Computed values

crystal	system	theory	remark	result
interstitial H in amorphous In-Ga-Zn oxide (In:Ga:Zn = 1:1:4)	156-atom sample no. 6	r2SCAN + transition-state theory	a learned potential made the glass; the activation energy is too high, to judge by measurements	Arrhenius Ea of defect diffusivity D, charge +1, 100–400 °C 1.15 eV; log10 of the frequency factor D0 for diffusion in cm²/s, charge +1, 100–400 °C -0.8
V_O in amorphous Ga-Zn-O (Ga:Zn = 1:5 at. ratio)	150-atom sample no. 6	HISS + transition-state theory with r2SCAN prefactors	a learned potential made the glass; not checked against measurements; corrected for the glass's own relaxation	Arrhenius Ea of defect diffusivity D, charge +2, 100–400 °C 1.42 eV; log10 of the frequency factor D0 for diffusion in cm²/s, charge +2, 100–400 °C -0.8
H interstitial in 1:1:2 (In:Ga:Zn) amorphous In-Ga-Zn oxide	162-atom sample no. 5	HSE06 (relaxed in HSE06) + transition-state theory with r2SCAN prefactors	a learned potential made the glass; the activation energy is too high, to judge by measurements	Arrhenius Ea of defect diffusivity D, charge +1, 100–400 °C 1.30 eV; log10 of the frequency factor D0 for diffusion in cm²/s, charge +1, 100–400 °C -1.4
missing oxygen atom in a low-density amorphous InGaZnO4 network of 5.53 g/cm³	168-atom sample no. 2	HSE06 (relaxed in HSE06) + transition-state theory with r2SCAN prefactors	a learned potential made the glass; not checked against measurements	Arrhenius Ea of defect diffusivity D, charge +2, 100–400 °C 1.54 eV; log10 of the frequency factor D0 for diffusion in cm²/s, charge +2, 100–400 °C -2.6
H interstitial in 4:1:1 (In:Ga:Zn) amorphous In-Ga-Zn oxide	mean over samples	DD-PBE0 + transition-state theory with r2SCAN prefactors	a learned potential made the glass; the activation energy is too high, to judge by measurements	Arrhenius Ea of defect diffusivity D, charge +1, 100–400 °C 1.37 eV
H_i in a-In-Zn-O (In:Zn = 2:1)	168-atom sample no. 4	HISS + transition-state theory with r2SCAN prefactors	a learned potential made the glass; the activation energy is too high, to judge by measurements	Arrhenius Ea of defect diffusivity D, charge +1, 100–400 °C 1.30 eV; log10 of the frequency factor D0 for diffusion in cm²/s, charge +1, 100–400 °C -2.1
interstitial H in amorphous In-Ga-Zn oxide (In:Ga:Zn = 3:1:2)	mean over samples	HSE06 + transition-state theory with r2SCAN prefactors	a learned potential made the glass; the activation energy is too high, to judge by measurements	Arrhenius Ea of defect diffusivity D, charge +1, 100–400 °C 1.22 eV
V_O in amorphous Ga-Zn-O (Ga:Zn = 2:1 at. ratio)	168-atom sample no. 5	r2SCAN + transition-state theory	a learned potential made the glass; not checked against measurements; a lower path may be missing	Arrhenius Ea of defect diffusivity D, charge +2, 100–400 °C 1.31 eV; log10 of the frequency factor D0 for diffusion in cm²/s, charge +2, 100–400 °C -3.1
oxygen vacancy (V_O) in amorphous indium gallium zinc oxide with In:Ga:Zn = 1:3:6	154-atom sample no. 4	HSE06 (relaxed in HSE06) + transition-state theory with r2SCAN prefactors	a learned potential made the glass; not checked against measurements; corrected for the glass's own relaxation	Arrhenius Ea of defect diffusivity D, charge +2, 100–400 °C 1.15 eV; log10 of the frequency factor D0 for diffusion in cm²/s, charge +2, 100–400 °C -1.1
an O vacancy in amorphous In-Zn oxide (In:Zn = 1:1)	162-atom sample no. 7	HSE06 (relaxed in HSE06) + transition-state theory with r2SCAN prefactors	a learned potential made the glass; not checked against measurements; corrected for the glass's own relaxation	Arrhenius Ea of defect diffusivity D, charge +2, 100–400 °C 1.35 eV; log10 of the frequency factor D0 for diffusion in cm²/s, charge +2, 100–400 °C -1.4
V_O in amorphous In-Ga-O (In:Ga = 2:1 at. ratio)	180-atom sample no. 2	r2SCAN + transition-state theory	a learned potential made the glass; not checked against measurements; the highest saddle's energy is only estimated	Arrhenius Ea of defect diffusivity D, charge +2, 100–400 °C 1.16 eV; log10 of the frequency factor D0 for diffusion in cm²/s, charge +2, 100–400 °C -1.5
V_O in amorphous In-Ga-O (In:Ga = 1:2 at. ratio)	180-atom sample no. 2	DD-PBE0 + transition-state theory with r2SCAN prefactors	a learned potential made the glass; not checked against measurements; corrected for the glass's own relaxation	Arrhenius Ea of defect diffusivity D, charge +2, 100–400 °C 1.56 eV; log10 of the frequency factor D0 for diffusion in cm²/s, charge +2, 100–400 °C -1.4
H interstitial in 2:1:1 (In:Ga:Zn) amorphous In-Ga-Zn oxide	171-atom sample no. 3	HISS + transition-state theory with r2SCAN prefactors	a learned potential made the glass; the activation energy is too high, to judge by measurements; the highest saddle's energy is only estimated	Arrhenius Ea of defect diffusivity D, charge +1, 100–400 °C 1.62 eV; log10 of the frequency factor D0 for diffusion in cm²/s, charge +1, 100–400 °C 0.1
an O vacancy in amorphous In-Ga-Zn oxide (In:Ga:Zn = 3:2:1)	174-atom sample no. 5	HSE06 + transition-state theory with r2SCAN prefactors	a learned potential made the glass; not checked against measurements	Arrhenius Ea of defect diffusivity D, charge +2, 100–400 °C 1.32 eV; log10 of the frequency factor D0 for diffusion in cm²/s, charge +2, 100–400 °C -1.1
interstitial H in amorphous In-Ga oxide (In:Ga = 1:1)	mean over samples	HSE06 + transition-state theory with r2SCAN prefactors	a learned potential made the glass; the activation energy is too high, to judge by measurements	Arrhenius Ea of defect diffusivity D, charge +1, 100–400 °C 1.43 eV
interstitial H in amorphous In-Ga oxide (In:Ga = 1:5)	180-atom sample no. 7	HSE06 + transition-state theory with r2SCAN prefactors	a learned potential made the glass; the activation energy is too high, to judge by measurements	Arrhenius Ea of defect diffusivity D, charge +1, 100–400 °C 1.31 eV; log10 of the frequency factor D0 for diffusion in cm²/s, charge +1, 100–400 °C -1.0
V_O in amorphous In-Zn-O (In:Zn = 1:2 at. ratio)	156-atom sample no. 2	r2SCAN + transition-state theory	a learned potential made the glass; not checked against measurements; corrected for the glass's own relaxation	Arrhenius Ea of defect diffusivity D, charge +2, 100–400 °C 1.30 eV; log10 of the frequency factor D0 for diffusion in cm²/s, charge +2, 100–400 °C 0.2
an O vacancy in amorphous In-Zn oxide (In:Zn = 1:5)	mean over samples	HISS + transition-state theory with r2SCAN prefactors	a learned potential made the glass; not checked against measurements	Arrhenius Ea of defect diffusivity D, charge +2, 100–400 °C 1.49 eV
H interstitial in 2:1:3 (In:Ga:Zn) amorphous In-Ga-Zn oxide	162-atom sample no. 4	HSE06 + transition-state theory with r2SCAN prefactors	a learned potential made the glass; the activation energy is too high, to judge by measurements; the highest saddle's energy is only estimated	Arrhenius Ea of defect diffusivity D, charge +1, 100–400 °C 1.22 eV; log10 of the frequency factor D0 for diffusion in cm²/s, charge +1, 100–400 °C -1.3
V_O in amorphous In-Ga-O (In:Ga = 3:1 at. ratio)	180-atom sample no. 8	HSE06 + transition-state theory with r2SCAN prefactors	a learned potential made the glass; not checked against measurements; corrected for the glass's own relaxation	Arrhenius Ea of defect diffusivity D, charge +2, 100–400 °C 1.62 eV; log10 of the frequency factor D0 for diffusion in cm²/s, charge +2, 100–400 °C 0.5
interstitial H in amorphous In-Ga-Zn oxide (In:Ga:Zn = 2:3:1)	174-atom sample no. 5	HSE06 (relaxed in HSE06) + transition-state theory with r2SCAN prefactors	a learned potential made the glass; the activation energy is too high, to judge by measurements	Arrhenius Ea of defect diffusivity D, charge +1, 100–400 °C 1.58 eV; log10 of the frequency factor D0 for diffusion in cm²/s, charge +1, 100–400 °C -1.1
interstitial H in amorphous In-Ga-Zn oxide (In:Ga:Zn = 1:4:1)	174-atom sample no. 6	HSE06 (relaxed in HSE06) + transition-state theory with r2SCAN prefactors	a learned potential made the glass; the activation energy is too high, to judge by measurements	Arrhenius Ea of defect diffusivity D, charge +1, 100–400 °C 1.49 eV; log10 of the frequency factor D0 for diffusion in cm²/s, charge +1, 100–400 °C -0.8
oxygen vacancy in amorphous Ga2O3	180-atom sample no. 5	HSE06 + transition-state theory with r2SCAN prefactors	a learned potential made the glass; not checked against measurements	Arrhenius Ea of defect diffusivity D, charge +2, 100–400 °C 2.05 eV; log10 of the frequency factor D0 for diffusion in cm²/s, charge +2, 100–400 °C -0.2
H interstitial defect in amorphous In2O3	180-atom sample no. 7	HSE06 + transition-state theory with r2SCAN prefactors	a learned potential made the glass; the activation energy is too high, to judge by measurements	Arrhenius Ea of defect diffusivity D, charge +1, 100–400 °C 1.23 eV; log10 of the frequency factor D0 for diffusion in cm²/s, charge +1, 100–400 °C -1.5
H interstitial in 1:3:2 (In:Ga:Zn) amorphous In-Ga-Zn oxide	168-atom sample no. 7	DD-PBE0 + transition-state theory with r2SCAN prefactors	a learned potential made the glass; the activation energy is too high, to judge by measurements	Arrhenius Ea of defect diffusivity D, charge +1, 100–400 °C 1.06 eV; log10 of the frequency factor D0 for diffusion in cm²/s, charge +1, 100–400 °C -1.9
V_O in amorphous In-Zn-O (In:Zn = 5:1 at. ratio)	174-atom sample no. 1	HISS + transition-state theory with r2SCAN prefactors	a learned potential made the glass; not checked against measurements	Arrhenius Ea of defect diffusivity D, charge +2, 100–400 °C 1.14 eV; log10 of the frequency factor D0 for diffusion in cm²/s, charge +2, 100–400 °C -1.6
interstitial H in amorphous In-Zn oxide (In:Zn = 1:3)	153-atom sample no. 3	HSE06 + transition-state theory with r2SCAN prefactors	a learned potential made the glass; the activation energy is too high, to judge by measurements	Arrhenius Ea of defect diffusivity D, charge +1, 100–400 °C 1.48 eV; log10 of the frequency factor D0 for diffusion in cm²/s, charge +1, 100–400 °C -1.0
H interstitial in 3:1:2 (In:Sn:Zn) amorphous In-Sn-Zn oxide	145-atom sample no. 4	DD-PBE0 + transition-state theory with r2SCAN prefactors	a learned potential made the glass; the activation energy is too high, to judge by measurements	Arrhenius Ea of defect diffusivity D, charge +1, 100–400 °C 1.08 eV; log10 of the frequency factor D0 for diffusion in cm²/s, charge +1, 100–400 °C -2.1
interstitial H in amorphous Ga-Zn oxide (Ga:Zn = 1:1)	162-atom sample no. 2	HSE06 (relaxed in HSE06) + transition-state theory with r2SCAN prefactors	a learned potential made the glass; the activation energy is too high, to judge by measurements	Arrhenius Ea of defect diffusivity D, charge +1, 100–400 °C 1.14 eV; log10 of the frequency factor D0 for diffusion in cm²/s, charge +1, 100–400 °C -1.2
V_O in amorphous Ga-Zn-O (Ga:Zn = 5:1 at. ratio)	174-atom sample no. 1	DD-PBE0 + transition-state theory with r2SCAN prefactors	a learned potential made the glass; not checked against measurements; corrected for the glass's own relaxation; a lower path may be missing	Arrhenius Ea of defect diffusivity D, charge +2, 100–400 °C 1.97 eV; log10 of the frequency factor D0 for diffusion in cm²/s, charge +2, 100–400 °C -1.9
H_i in a-In-Sn-O (In:Sn = 9:1)	153-atom sample no. 5	r2SCAN + transition-state theory	a learned potential made the glass; the activation energy is too high, to judge by measurements	Arrhenius Ea of defect diffusivity D, charge +1, 100–400 °C 1.15 eV; log10 of the frequency factor D0 for diffusion in cm²/s, charge +1, 100–400 °C -2.4
oxygen vacancy (V_O) in amorphous indium gallium zinc oxide with In:Ga:Zn = 4:2:3	168-atom sample no. 2	DD-PBE0 + transition-state theory with r2SCAN prefactors	a learned potential made the glass; not checked against measurements	Arrhenius Ea of defect diffusivity D, charge +2, 100–400 °C 1.21 eV; log10 of the frequency factor D0 for diffusion in cm²/s, charge +2, 100–400 °C -1.1